DFT results

Hf₂ZrTiO₈ (C222) was studied in MACE-MPA-0+D3(BJ) (machine-learned potential) (remark: doubtful: the cell and its end members may not have kept one structure), where its mixing energy relative to HfZrO₄ and HfTiO₄ in the I4̄m2 structure equals 4.643 meV per atom.